Calculated properties

When BaNi$_2$Si$_2$ (barium nickel silicide) (C2/m, No. 12) is calculated with PBEsol+DMFT, the largest screened d-shell local moment in the paramagnetic phase is 0.031 Bohr magnetons, the maximum equal-time d-shell moment is 0.945 Bohr magnetons and the m*/m$_{band}$ is 1.116.
We ran PBEsol+DMFT on intermetallic NiMgZn$_5$ (P4/mmm, No. 123) and found that its largest screened d-shell local moment in the paramagnetic phase is 0.038 Bohr magnetons, its maximum equal-time d-shell moment is 0.851 Bohr magnetons and its m*/m$_{band}$ is 1.063.
When intermetallic HfFe$_5$ (F$\bar{4}$3m, No. 216) (at a pressure of 5 GPa) is calculated with PBEsol+DMFT, the largest screened d-shell local moment in the paramagnetic phase is 2.436 Bohr magnetons and the maximum equal-time d-shell moment is 2.715 Bohr magnetons.
We ran PBEsol+DMFT on intermetallic TiCo$_7$ (Fm$\bar{3}$m, No. 225) and found that its largest screened d-shell local moment in the paramagnetic phase is 0.624 Bohr magnetons, its maximum equal-time d-shell moment is 1.627 Bohr magnetons and its m*/m$_{band}$ is 1.945.
When CaLaNi$_2$Si$_4$ (calcium lanthanum nickel silicide) (Amm2, No. 38) is calculated with PBEsol+DMFT, the largest screened d-shell local moment in the paramagnetic phase is 0.054 Bohr magnetons, the maximum equal-time d-shell moment is 0.986 Bohr magnetons and the m*/m$_{band}$ is 1.075.
When Hf$_4$Ti$_4$BiAsSb$_2$ (Amm2, No. 38) is calculated with PBEsol+DMFT, the largest screened d-shell local moment in the paramagnetic phase is 0.240 Bohr magnetons, the maximum equal-time d-shell moment is 1.652 Bohr magnetons and the m*/m$_{band}$ is 1.230.
We ran PBEsol+DMFT on intermetallic TiTaMnPt (F$\bar{4}$3m, No. 216) and found that its largest screened d-shell local moment in the paramagnetic phase is 0.722 Bohr magnetons, its maximum equal-time d-shell moment is 2.043 Bohr magnetons and its m*/m$_{band}$ is 1.322.
We ran PBEsol+DMFT on intermetallic FeCoNiPt (Pmmm, No. 47) and found that its largest screened d-shell local moment in the paramagnetic phase is 2.514 Bohr magnetons and its maximum equal-time d-shell moment is 2.758 Bohr magnetons.
When TiNbC2 (R-3m) is calculated with PBEsol+DMFT, the largest screened d-shell local moment in the paramagnetic phase is 0.058 Bohr magnetons, the maximum equal-time d-shell moment is 1.646 Bohr magnetons and the m*/m$_{band}$ is 1.058.
We ran PBEsol+DMFT on intermetallic FeAl (Pm$\bar{3}$m, No. 221) and found that its largest screened d-shell local moment in the paramagnetic phase is 0.592 Bohr magnetons, its maximum equal-time d-shell moment is 1.730 Bohr magnetons and its m*/m$_{band}$ is 1.732.
We ran PBEsol+DMFT on intermetallic Nb$_2$VAu (Ama2, No. 40) and found that its largest screened d-shell local moment in the paramagnetic phase is 0.892 Bohr magnetons, its maximum equal-time d-shell moment is 2.085 Bohr magnetons and its m*/m$_{band}$ is 1.532.
When ZrNbAs (zirconium niobium arsenide) (I4/mmm, No. 139) (biaxially strained by -1.6% in the (001) plane) is calculated with PBEsol+DMFT, the largest screened d-shell local moment in the paramagnetic phase is 0.038 Bohr magnetons, the maximum equal-time d-shell moment is 1.687 Bohr magnetons and the m*/m$_{band}$ is 1.038.